Simulation summary

Ag4 Br4 S1 Sr4 Te3 (I4mm) was studied in PET-OMAD-S (machine-learned potential), where its bulk modulus equals 36 GPa.
In2SbSe (P4/mmm) was studied in MACE-MPA-0 (machine-learned potential), where its bulk modulus equals 46 GPa.
Experiment gives Au1 Cu3 (phase not stated) a bulk modulus of 151.8 GPa (300 K, cubic, from single-crystal elastic constants). Within PET-OMat-S (machine-learned potential), Au1 Cu3 (Pmmm) is found to have a bulk modulus of 141 GPa.
Au1 In1 Sb1 (P3m1) was studied in PET-OMAD-S (machine-learned potential), where its bulk modulus equals 59 GPa.
FeCu4Pd4 (I4/mmm) was studied in SevenNet-0 (machine-learned potential), where its bulk modulus equals 136 GPa.
Within HSE06, Ir9 Sc1 Ti2 (P4/mmm) is found to have a bulk modulus of 310 GPa.
Cd1 Ga2 Ge1 N4 (I4̄2m) was studied in r²SCAN, where its bulk modulus equals 180 GPa.
ordered Hg₀.₂Zn₀.₈Te (R3m) was studied in Stillinger-Weber (force field), where its bulk modulus equals 50 GPa.
Within PET-MAD-S 1.6+D3(BJ) (machine-learned potential), Ca4CuAg3Te4F4 (I-42m) is found to have a bulk modulus of 61 GPa.
CuRu2PtZn (C2/c) was studied in GGA-PBEsol, where its bulk modulus equals 235 GPa.
Within rVV10, TaTi2Sn2Se10 (C2/m) is found to have a bulk modulus of 38 GPa.
Within GGA-PBEsol, Hf3Ru2Ga (P4/mmm) is found to have a bulk modulus of 171 GPa.